Calculated properties

C in Fd-3m, N on C's site, net spin 0 μB at charge +1 and 1 μB at charge 0 | HISS (remark: such values missed their lab check) | emission width at 0 K (hole capture at charge 0): 0.58 eV
diamond cubic Si in Fd-3m, cubic, As-Zn pair (As_Si–Zn_Si), net spin moment: 1 μB for charge 0, 0 μB for charge -1 | DD-r²SCAN (remark: such values missed their lab check) | emission width at 0 K (electron capture at charge 0): 0.14 eV | emission width at 0 K (hole capture at charge -1): 0.06 eV
beta-N4Si3 in P63/m, hexagonal, C-C pair (C_Si–C_Si), net magnetization 1 μB (q = +1), 0 μB (q = 0), metastable geometry for q = 0 | HSE06 (remark: the pair isn't bound at some charges; such values missed their lab check) | emission width at 0 K (electron capture at charge +1): 0.71 eV
wurtzite GaN in P63mc, hexagonal, In-N pair (In_Ga–N_i), net spin moment: 1 μB for charge 0, 0 μB for charge -1 | DD-r²SCAN (remark: the pair isn't bound at some charges; such values missed their lab check) | emission width at 0 K (hole capture at charge -1): 0.44 eV
ordered Hf0.5Zr0.5O2 in Pc, monoclinic, Hf-site Au (Au_Hf), net spin moment: 1 μB for charge -2, 0 μB for charge -3 | HSE06 (remark: it has rearranged away from the named sites; one vibration describes it poorly; the host also self-traps holes; such values missed their lab check) | emission width at 0 K (hole capture at charge -3): 0.39 eV
sphalerite SeZn, Zn-site Ge (Ge_Zn), net spin moment: 1 μB for charge +1, 0 μB for charge 0 | HISS (remark: such values missed their lab check) | emission width at 0 K (electron capture at charge +1): 0.25 eV | emission width at 0 K (hole capture at charge 0): 0.22 eV
3C-CSi in F-43m, cubic, Si-site vanadium, net spin moment: 0 μB for charge +1, 1 μB for charge 0 | HSE06 (remark: such values missed their lab check) | emission width at 0 K (electron capture at charge +1): 0.43 eV | emission width at 0 K (hole capture at charge 0): 0.41 eV
monoclinic HfO2 in P21/c, Si on Hf's site next to Si on Hf's site, net spin 0 μB at charge 0 and 1 μB at charge -1 | HSE06 (remark: one charge is never the lowest (negative U); one vibration describes it poorly; the host also self-traps holes; such values missed their lab check) | emission width at 0 K (hole capture at charge -1): 0.45 eV